Calculated properties

SnS<sub>2</sub> (tin(IV) sulfide) [I-42d]
functional: PBE+D3(BJ)
D<sub>calc</sub>: 3.834 g cm⁻³
average nearest-neighbor distance: 2.424 Å
lattice parameter a: 5.491 Å
lattice parameter c: 10.51 Å
shortest distance between tin and a neighbouring atom: 2.424 Å
observed: SnS2 (α): density = 4.5 g/cm³

Ba2SiMnS6 [P-3m1]
functional: DFT-PBEsol
D<sub>calc</sub>: 4.268 g cm⁻³
average nearest-neighbor distance: 2.502 Å
lattice parameter a: 6.604 Å
lattice parameter c: 5.666 Å
average distance from the Mn site to its 6 nearest neighbors: 2.333 Å

zinc-blende gallium(III) antimonide
functional: DFT-PBE
D<sub>calc</sub>: 5.286 g cm⁻³
average nearest-neighbor distance: 2.693 Å
lattice parameter a: 6.220 Å
average distance from the Ga site to its 4 nearest neighbors: 2.693 Å
observed: density = 5.61 g/cm³ (cubic), a = 6.095 Å (diamond-like)

BaCrSb<sub>2</sub> (barium chromium antimonide) [I4/mmm]
functional: DFT-PBEsol
D<sub>calc</sub>: 6.286 g cm⁻³
average nearest-neighbor distance: 2.983 Å
lattice parameter a: 4.313 Å
lattice parameter c: 24.59 Å
average distance from the Cr site to its 4 nearest neighbors: 2.700 Å

AuCd3 [Pm-3m], +1.6% biaxial strain in the (001) plane
functional: DFT-PBEsol
D<sub>calc</sub>: 11.50 g cm⁻³
average nearest-neighbor distance: 2.991 Å
min. Cd–1NN distance: 2.991 Å
largest Cd–ligand distance in the first coordination shell: 3.053 Å
strain perpendicular to the (001) plane: -2.573 %
observed: unstrained AuCd3 (Cu3P type, P63cm): density = 10.88 g/cm³ (X-ray density, X-ray diffraction)

HfSnO<sub>4</sub> (hafnium tin oxide) [P-4m2]
functional: DFT-PBEsol
D<sub>calc</sub>: 8.919 g cm⁻³
average nearest-neighbor distance: 2.043 Å
lattice parameter a: 3.564 Å
lattice parameter c: 5.295 Å
average distance from the Sn site to its 4 nearest neighbors: 2.047 Å

PbSiC<sub>2</sub> [P6<sub>3</sub>mc]
functional: DFT-PBE
D<sub>calc</sub>: 7.507 g cm⁻³
average nearest-neighbor distance: 1.984 Å
lattice parameter a: 3.416 Å
lattice parameter c: 11.35 Å
average distance from the Pb site to its 4 nearest neighbors: 2.225 Å

Ti-Nb-Mo-Co compound TiNb<sub>2</sub>Mo<sub>3</sub>Co<sub>7</sub> [R3m]
functional: DFT-PBEsol
D<sub>calc</sub>: 9.492 g cm⁻³
average nearest-neighbor distance: 2.455 Å
lattice parameter a: 4.735 Å
lattice parameter c: 25.24 Å
average distance from the Ti site to its 16 nearest neighbors: 2.765 Å

BaMn<sub>2</sub>SbBi [P3m1]
functional: DFT (LDA)
D<sub>calc</sub>: 7.072 g cm⁻³
average nearest-neighbor distance: 2.734 Å
lattice parameter a: 4.392 Å
lattice parameter c: 8.122 Å
average distance from the Ba site to its 6 nearest neighbors: 3.425 Å

ordered Pt<sub>3</sub>Sb<sub>0.5</sub>P<sub>0.5</sub> [I4mm]
functional: DFT-PBE
D<sub>calc</sub>: 16.56 g cm⁻³
average nearest-neighbor distance: 2.638 Å
lattice parameter a: 3.956 Å
lattice parameter c: 16.96 Å
average distance from the P site to its 12 nearest neighbors: 2.908 Å

HfSnSe4 [Imma]
functional: DFT-PBEsol
D<sub>calc</sub>: 6.600 g cm⁻³
average nearest-neighbor distance: 2.674 Å
lattice parameter a: 7.389 Å
lattice constant b: 7.641 Å
lattice parameter c: 10.93 Å
average distance from the Se site to its 3 nearest neighbors: 2.699 Å

cubic Laves phase TaCo<sub>2</sub>
functional: DFT-PBE
D<sub>calc</sub>: 13.09 g cm⁻³
average nearest-neighbor distance: 2.512 Å
lattice parameter a: 6.718 Å
average distance from the Co site to its 6 nearest neighbors: 2.375 Å
observed: a = 6.729 Å (β, f.c.c.); TaCo2 (α, MgZn2 type, P63/mmc): density = 12.73 g/cm³ (X-ray density, X-ray diffraction)

CuInTe<sub>2</sub> (copper indium ditelluride) [R-3m]
functional: DFT-PBEsol
D<sub>calc</sub>: 7.507 g cm⁻³
average nearest-neighbor distance: 2.821 Å
lattice parameter a: 4.061 Å
lattice parameter c: 20.14 Å
average distance from the In site to its 6 nearest neighbors: 3.030 Å
observed: CuInTe2 (chalcopyrite, I-42d): density = 6.1 g/cm³

Ba<sub>2</sub>LaAg<sub>3</sub>O<sub>7</sub> (barium lanthanum silver oxide) [Pmmm]
functional: DFT-r2SCAN
D<sub>calc</sub>: 6.850 g cm⁻³
average nearest-neighbor distance: 2.218 Å
lattice parameter a: 4.040 Å
lattice constant b: 4.180 Å
lattice parameter c: 12.19 Å
average Ag-site bond length (first coordination sphere): 2.104 Å

SrTiO3 [Amm2]
functional: DFT-PBE
D<sub>calc</sub>: 4.940 g cm⁻³
average nearest-neighbor distance: 2.065 Å
lattice parameter a: 3.932 Å
lattice constant b: 5.592 Å
lattice parameter c: 5.610 Å
shortest distance between titanium and a neighbouring atom: 1.890 Å
observed: SrTiO3 (Pm-3m): density = 5.117 g/cm³ (single crystal)

spinel Ni<sub>3</sub>O<sub>4</sub>
functional: DFT-PBEsol
D<sub>calc</sub>: 6.189 g cm⁻³
average nearest-neighbor distance: 1.893 Å
lattice parameter a: 8.017 Å
average Ni-site bond length (first coordination sphere): 1.913 Å

La<sub>3</sub>YN (lanthanum yttrium nitride) [Pm-3m]
functional: DFT-PBEsol
D<sub>calc</sub>: 6.367 g cm⁻³
average nearest-neighbor distance: 2.781 Å
lattice parameter a: 5.136 Å
average distance from the Y site to its 12 nearest neighbors: 3.632 Å

MgCdSeTe [Pmm2]
functional: DFT-PBEsol
D<sub>calc</sub>: 4.696 g cm⁻³
average nearest-neighbor distance: 2.655 Å
lattice parameter a: 4.424 Å
lattice constant b: 4.440 Å
lattice parameter c: 6.181 Å
average distance from the Cd site to its 4 nearest neighbors: 2.728 Å

Sr<sub>2</sub>HfPbO<sub>6</sub> (strontium hafnium lead oxide) [P4/mmm]
functional: DFT-r2SCAN
D<sub>calc</sub>: 7.526 g cm⁻³
average nearest-neighbor distance: 2.240 Å
lattice parameter a: 4.174 Å
lattice parameter c: 8.322 Å
average distance from the Pb site to its 6 nearest neighbors: 2.100 Å

YAl<sub>3</sub>Ga<sub>2</sub>N<sub>6</sub> (yttrium aluminum gallium nitride) [P3m1]
functional: DFT-PBEsol
D<sub>calc</sub>: 5.644 g cm⁻³
average nearest-neighbor distance: 2.104 Å
lattice parameter a: 3.012 Å
lattice parameter c: 14.73 Å
average distance from the Al site to its 6 nearest neighbors: 2.078 Å

Ti<sub>3</sub>NbO<sub>8</sub> (titanium niobium oxide) [P2/m]
functional: DFT-PBE
D<sub>calc</sub>: 4.579 g cm⁻³
average nearest-neighbor distance: 1.984 Å
lattice parameter a: 4.707 Å
lattice constant b: 2.982 Å
lattice parameter c: 9.418 Å
angle between the a and c axes of the conventional cell: 90.58 deg

Y<sub>2</sub>AlGaO<sub>6</sub> (yttrium aluminum gallium oxide) [R3]
functional: DFT-r2SCAN
D<sub>calc</sub>: 5.259 g cm⁻³
average nearest-neighbor distance: 2.006 Å
lattice parameter a: 5.379 Å
lattice parameter c: 14.01 Å
average distance from the Al site to its 6 nearest neighbors: 1.964 Å

Cs<sub>2</sub>RbBr<sub>3</sub> (cesium rubidium bromide) [I4/mmm]
functional: DFT-PBE
D<sub>calc</sub>: 3.393 g cm⁻³
average nearest-neighbor distance: 3.581 Å
lattice parameter a: 5.152 Å
lattice parameter c: 21.79 Å
average distance from the Br site to its 6 nearest neighbors: 3.640 Å

CsCu4As3 [P4/mmm]
functional: DFT-r2SCAN
D<sub>calc</sub>: 6.123 g cm⁻³
average nearest-neighbor distance: 2.559 Å
lattice parameter a: 4.058 Å
average distance from the Cu site to its 9 nearest neighbors: 2.672 Å